Calculated properties

initially bare Si(100), with buckled dimers (p(2×2)), then modified (added F: 10.2 per nm²), recoil ejection of SiF2 from the surface, kick along the outward normal to the group SiF2 as a whole, which has 2 Si-Si bonds to the surface and whose Si lies 1.49 Å below the highest atom, 1.18 nm² cell at 0 K / HSE06 on r2SCAN geometries (remark: the same calculation in r2SCAN missed its lab check on differences between elements' cohesive energies) / frozen-atom removal energy (to take neutral SiF2 far away with every atom frozen) 3.34 eV